Task: estimate the BEEF-vdW result for a neutral Cu vacancy (site 1 of 2) in PtCu6Zn [P4/mmm] (32-atom cell, from the pure elements) (remark: doubtful: it includes the strain energy of another functional's geometry).
Answer: formation energy E_f 0.73 eV

Task: estimate the LDA result for neutral antisite As on the Ga sublattice (site 2 of 3) in triclinic As4BGa3 [P1] (32-atom cell, μ_i = μ_i(pure element)) (remark: doubtful: it includes the strain energy of another functional's geometry).
Answer: formation energy E_f 2.13 eV

Q: What does LDA give for a neutral N interstitial in CuNi5Te8 [I-4m2] (28-atom cell, from the pure elements) (remark: doubtful: it includes the strain energy of another functional's geometry)?
A: The formation energy E_f is 2.21 eV.

Task: estimate the PBEsol result for neutral antisite S on the Se sublattice (site 2 of 2) in trigonal Hg4S3Se [P3m1] (48-atom cell, μ_i = μ_i(pure element)).
Answer: formation energy E_f -0.03 eV

Task: estimate the r²SCAN result for the neutral Ca self-interstitial in tetragonal CaO2Sr [P4/mmm] (32-atom cell, μ_i = μ_i(pure element)).
Answer: formation energy E_f 6.15 eV

Task: estimate the rVV10 result for a neutral Y vacancy in Ca2Y2Au3 [R-3m] (28-atom cell, from the pure elements) (remark: doubtful: it includes the strain energy of another functional's geometry).
Answer: formation energy E_f 1.52 eV

Task: estimate the PBEsol result for a neutral Si-site vacancy (site 1 of 2) in monoclinic CsSiTe3 [Cc] (40-atom cell, μ_i = μ_i(pure element)).
Answer: formation energy E_f 1.22 eV

Task: estimate the PET-OMat-S+D3(BJ) (machine-learned potential) result for a neutral Mo-site vacancy (site 1 of 4) in monoclinic Mo4S3Se3Te2 [Cm] (24-atom cell, μ_i = μ_i(pure element)).
Answer: formation energy E_f 5.56 eV

Q: What does r2SCAN+rVV10 give for a neutral Ga vacancy (site 1 of 7) in Mg3Ga13 [Amm2] (32-atom cell, Mg-rich) (remark: doubtful)?
A: The formation energy E_f is 0.05 eV.

Q: What does HSE06 give for a neutral Fr vacancy in Fr2AgSbCl6 [Fm-3m] (30-atom cell, from the pure elements) (remark: doubtful: it includes the strain energy of another functional's geometry)?
A: The formation energy E_f is 4.32 eV.

Q: What does PBEsol give for neutral antisite P on the Al sublattice (site 4 of 4) in trigonal Al4Ga2N5P [P3m1] (36-atom cell, μ_i = μ_i(pure element))?
A: The formation energy E_f is 5.23 eV.

Task: estimate the PET-OMAD-S (machine-learned potential) result for a neutral interstitial H atom in orthorhombic CaO6Pb2Pt [Cmmm] (30-atom cell, μ_i = μ_i(pure element)).
Answer: formation energy E_f -0.67 eV

Task: estimate the HSE06 result for a neutral Hf-on-Ba antisite in BaHfAs2 [R-3m] (28-atom cell, from the pure elements) (remark: doubtful: it includes the strain energy of another functional's geometry).
Answer: formation energy E_f 2.25 eV

Task: estimate the optB88-vdW result for a neutral interstitial Cu atom in monoclinic Ga8Se5Te3 [Cm] (32-atom cell, μ_i = μ_i(pure element)) (remark: doubtful: it includes the strain energy of another functional's geometry).
Answer: formation energy E_f 1.62 eV

Task: estimate the r²SCAN result for a neutral Ba-site vacancy (next to 2 N and 1 P) in triclinic Ba6N2P [P-1] (36-atom cell, μ_i = μ_i(pure element)).
Answer: formation energy E_f 1.18 eV

Task: estimate the HSE06 result for a neutral Na interstitial in KNa2 [P63/mmc] (36-atom cell, K-rich) (remark: doubtful: it includes the strain energy of another functional's geometry).
Answer: formation energy E_f 0.60 eV

Task: estimate the r²SCAN result for a neutral Si vacancy in Sn2Ge5Si [Cm] (32-atom cell, from the pure elements).
Answer: formation energy E_f 1.63 eV

Q: What does r²SCAN give for a neutral Au-site vacancy in tetragonal Au2V3 [I4/mmm] (25-atom cell, Au-rich growth conditions)?
A: The formation energy E_f is 1.49 eV.

Q: What does HSE06 give for a neutral Pd-site vacancy (14-fold site) in rhombohedral Al3Pd4Y [R-3m] (32-atom cell, μ_i = μ_i(pure element)) (remark: doubtful: it includes the strain energy of another functional's geometry)?
A: The formation energy E_f is 2.27 eV.

Task: estimate the LDA result for neutral antisite Fe on the Ge sublattice in trigonal FeGe2Hf6 [P31m] (27-atom cell, μ_i = μ_i(pure element)) (remark: doubtful: it includes the strain energy of another functional's geometry).
Answer: formation energy E_f 2.20 eV

Task: estimate the LDA result for a neutral Cs-site vacancy (14-fold site) in rhombohedral Ag3Cs3P2 [R-3m] (32-atom cell, μ_i = μ_i(pure element)) (remark: doubtful: it includes the strain energy of another functional's geometry).
Answer: formation energy E_f 2.38 eV

Task: estimate the r2SCAN+SOC result for a neutral Au-site vacancy in tetragonal Au2Ta3 [I4/mmm] (25-atom cell, Ta-rich growth conditions).
Answer: formation energy E_f 1.38 eV

Task: estimate the PBEsol result for a neutral Mg vacancy in MgCdZnSe3 [Cm] (36-atom cell, from the pure elements) (remark: doubtful).
Answer: formation energy E_f 4.72 eV

Task: estimate the r²SCAN result for a neutral interstitial H atom in monoclinic As6Ga5In2Sb [Cm] (42-atom cell, μ_i = μ_i(pure element)) (remark: doubtful: it includes the strain energy of another functional's geometry).
Answer: formation energy E_f 1.79 eV